Simulation summary

Crystal	Symmetry	Method	Result
orthorhombic ErTa3C4	Cmmm, orthorhombic	r2SCAN	density 13.25 g/cm³; energy above competing phases 3 meV/atom; states at Fermi level 0.27 per eV per atom
tetragonal Fe3Rh4Ge	P4/mmm, tetragonal	r2SCAN	formation energy -0.31 eV per atom